We ran DFT (r2SCAN) on Ni6AlSi [Fm-3m] and found that its ΔHf is -0.4 eV/atom.
When Hg2Ru2O7 [Fd-3m] is calculated with HSE06+D3, the ΔHf is -0.7 eV/atom.
We ran r²SCAN+rVV10 on NiRh4Bi5 [P-6m2] and found that its ΔHf is -0.2 eV/atom.
We ran r²SCAN+U on InNiO3 [P4/mbm] and found that its ΔHf is -1.2 eV/atom.
We ran hybrid DFT (HSE06) on barium monoferrite (BaFe2O4) [Cmc21] and found that its ΔHf is -2.2 eV/atom.
We ran DFT (r2SCAN) on N4Sr2TiZn2 [P-1] and found that its ΔHf is -0.9 eV/atom.
When rhombohedral lead zirconate [R3c] is calculated with DFT (r2SCAN), the ΔHf is -2.7 eV/atom.
We ran DFT (r2SCAN) on Ca3O5Ru [P212121] and found that its ΔHf is -2.5 eV/atom.
When rhombohedral AgBiSe2 [R-3m] is calculated with r²SCAN+rVV10, the ΔHf is -0.3 eV/atom. Measurements on AgBiSe2 (P-3m1) find a formation enthalpy of -94.1 kJ/mol (298 K, EMF).
When As2IrMgSe6 [P21/m] is calculated with r²SCAN+rVV10, the ΔHf is -0.5 eV/atom.
When CoCu2Se3 [P63/mmc] is calculated with r²SCAN+rVV10, the ΔHf is -0.2 eV/atom.
When GaHf6Pb [Fm-3m] is calculated with DFT (r2SCAN), the ΔHf is -0.1 eV/atom.
We ran r²SCAN+rVV10 on O2Sc2Te [P63/mmc] and found that its ΔHf is -3.0 eV/atom.
We ran DFT (r2SCAN) on CaGa2O5Pt [P2/m] and found that its ΔHf is -1.9 eV/atom.
When GeLuMo [Pnma] is calculated with DFT (r2SCAN), the ΔHf is -0.6 eV/atom.
When GePa2S [R-3m] is calculated with DFT (r2SCAN), the ΔHf is -1.2 eV/atom.
When FeLuSi [Pnma] is calculated with DFT (r2SCAN), the ΔHf is -0.5 eV/atom.
We ran r²SCAN+U on NiO5V2 [P-1] and found that its ΔHf is -2.2 eV/atom.
We ran r²SCAN+rVV10 on CoSiTe4 [C2/m] and found that its ΔHf is 0.0 eV/atom.
We ran DFT (r2SCAN) on Gd2NbO5 [Pnma] and found that its ΔHf is -3.4 eV/atom.
When Nb2Rh2B3 [C2/m] is calculated with DFT (r2SCAN), the ΔHf is -0.6 eV/atom.
When CoCu2GeAs3 [C2/m] is calculated with r²SCAN+rVV10, the ΔHf is -0.1 eV/atom.
When V4Rh [C2/m] is calculated with DFT (r2SCAN), the ΔHf is -0.3 eV/atom.
When FeO5SrV [C2/c] is calculated with r²SCAN+U, the ΔHf is -2.5 eV/atom.
We ran DFT (r2SCAN) on Al2IrOs3Ta2 [Pn-3m] and found that its ΔHf is -0.6 eV/atom.
We ran DFT (r2SCAN) on Ga4Nb [Im-3m] and found that its ΔHf is 0.0 eV/atom.
We ran DFT (r2SCAN) on GeInO [P2/m] and found that its ΔHf is -1.0 eV/atom.
When BaAu2GeS4 [C2221] is calculated with DFT (r2SCAN), the ΔHf is -0.9 eV/atom.
We ran r²SCAN+rVV10 on aluminum thiophosphate (AlPS4) [I222] and found that its ΔHf is -0.7 eV/atom.
When ordered LaSb0.8P0.2 [R-3m] is calculated with r²SCAN+rVV10, the ΔHf is -1.6 eV/atom.
When As3Ba3NbO [Pnma] is calculated with DFT (r2SCAN), the ΔHf is -1.7 eV/atom.
We ran DFT (r2SCAN) on GeMn4 [I4/m] and found that its ΔHf is -0.1 eV/atom.